According to PBEsol, orthorhombic InCuPI (I2₁2₁2₁, #24) ((100) plane strained biaxially by +3%) has a maximum distance from I to its first-shell neighbors of 3.042 Å and a (100) out-of-plane strain of -3.978 %.
At the PET-OMAD-S (machine-learned potential) level, WMoSe6 (Cmmm) shows a volume per atom of 31 A^3/atom.
At the PBEsol level, hexagonal NiFe₇ (P-6m2, #187) (uniaxial strain ε = -1% along [0001]) shows an average transverse strain of 0.168 %.
According to PBE, tetragonal InNiCo₂ (I4/mmm, #139) ((001) plane strained biaxially by +1.2%) has a mean density of states in a window of roughly ±0.2 eV centred on EF of 1.319 states/eV per atom, a mean Fermi velocity ⟨vF⟩ of 2.215 10⁵ m/s, a spin polarization P close to the Fermi level of -73.62 %, a maximum spin magnetic moment on a single atom of 1.426 μ_B, a strain-induced change in total energy of 1.998 meV/atom and a half-trace of the in-plane stress tensor (compression negative) of 1.911 GPa.